| formula | system | method | remark | Bader charge of the reacting Mg atom at the transition state [e] | Bader charge of the reacting O atom at the transition state [e] | Bader charge of the reacting C atom at the transition state [e] | Bader charge of the reacting F atom at the transition state [e] |
|---|---|---|---|---|---|---|---|
| unpassivated MgO(100) surface | etch step CHF3(g) → CHF2 (on 1 Mg and 1 O) + F (on 1 Mg) (CHF3 breaking its C-F bond), 1.41 nm² surface cell | r2SCAN+rVV10 | charges from the smooth valence density | 1.69 | -1.38 | 1.54 | -0.68 |